DFT results

| formula | symmetry | functional | remark | enthalpy of mixing ΔH_mix from the Pmmm end members RhPtO4 and IrPtO4 [meV atom⁻¹] |
|---|---|---|---|---|
| IrRhPt2O8 | Pmmm | DFT (PBE) | doubtful: the cell and its end members may not have kept one structure | -7.926 |